manganese disulphide (MnS₂) (space group Pa-3, #205) was studied in r2SCAN, where its magnetic moment per atom equals 0.3 Bohr magnetons per atom. Within GFN1-xTB (tight binding), SnSi6Ge7 (space group C2) (-0.5% biaxial strain in the (100) plane) is found to have a volume per atom of 24 Å³/atom. Sc₂In₂AlGaN₆ (space group Pm, #6) was studied in MACE-MPA-0+D3(BJ) (machine-learned potential), where its ΔHf equals -0.9 eV atom⁻¹. Within PET-OMat-S (machine-learned potential), FePtNi₆ (space group Cmcm, #63) (under biaxial strain of +1.5% in the (010) plane) is found to have an elastic strain energy of 5.815 meV atom⁻¹ and an average in-plane stress (tensile positive) of 5.288 GPa.